First-principles data

Calculations on sulfur adatom on a free-standing trigonal-prismatic (2H) MoTe2 monolayer with r2SCAN+rVV10 (remark: such values missed their lab check) yield an acceptor ionization energy (0/-) of 1.36 eV, a trap depth Ec − Et (0/-) of -0.19 eV and a Fermi-level position of the 0/-1 charge-state transition, with the vacuum level as zero of -3.71 eV.

Calculations on interstitial C (C_i) in 4H-SiC in P63mc (net spin 2 μB at charge 0 and 1 μB at charge -1, in a metastable form at charge 0) with HSE yield an acceptor ionization energy (0/-) of 2.45 eV and a trap depth Ec − Et (0/-) of 0.69 eV.

With DD-RSH-CAM, we obtain for interstitial Cr in ZrO2 in P42/nmc (remark: a lower state may be missing; less sure for a partly filled d or f shell; this method missed its lab check) a trap level Et − Ev (+/0) of 5.88 eV and a donor ionization energy (+/0) of 0.79 eV.

With HSE, we obtain for substitutional Re on the Zr site in freestanding 1T-ZrS2 monolayer (remark: such values missed their lab check) a trap level Et − Ev (-/2-) of 2.26 eV, a trap depth Ec − Et (-/2-) of -0.21 eV and a Fermi-level position of the -1/-2 charge-state transition, with the vacuum level as zero of -4.85 eV.

Calculations on P on Se's site beside a vacancy of Se in the same plane in free-standing monolayer 2H-WSe2 with r2SCAN+rVV10 (remark: depends on the cell's size; such values missed their lab check) yield a trap level Et − Ev (+/0) of -0.29 eV, a donor ionization energy (+/0) of 1.99 eV and a Fermi-level position of the +1/0 charge-state transition, with the vacuum level as zero of -5.63 eV.

With DD-RSH-CAM, we obtain for As-site Hf (HfAs) in monoclinic As2Se3 in P21/c (on the 4e site with 3 Se neighbours at a mean 2.42 Å) (remark: spin-orbit coupling matters here, and is left out; less sure for a partly filled d or f shell; a charge may not be stable; this method missed its lab check) a trap level Et − Ev (+/0) of 1.48 eV, a donor ionization energy (+/0) of 0.71 eV, an acceptor ionization energy (0/-) of 1.68 eV, a trap depth Ec − Et (0/-) of 0.50 eV, a trap level Et − Ev (-/2-) of 1.89 eV and a trap depth Ec − Et (-/2-) of 0.30 eV.

With r²SCAN, we obtain for the N_O defect in amorphous InGaZnO4 with a low mass density of 5.24 g cm⁻³ (at an O site originally bonded to Ga at 1.81 Å, Ga at 1.86 Å, Zn at 2.00 Å) (remark: a learned potential made the glass; not checked against measurements, and a related check on crystals missed; one site in one model; includes a lasting rearrangement of the glass; in a larger cell the conduction band may take its electrons) a trap level Et − Ev (+/-) of 0.80 eV.

Calculations on 1T-HfS2 (monolayer, free-standing), defect: V_S with r2SCAN+rVV10 (remark: a shallow level, mostly set by the cell's size; depends on the cell's size; such values missed their lab check) yield a trap level Et − Ev (2+/+) of 1.03 eV, a trap depth Ec − Et (2+/+) of 0.60 eV, a Fermi-level position of the +2/+1 charge-state transition, with the vacuum level as zero of -5.68 eV, a trap level Et − Ev (+/0) of 1.39 eV, a donor ionization energy (+/0) of 0.23 eV and a Fermi-level position of the +1/0 charge-state transition, with the vacuum level as zero of -5.31 eV.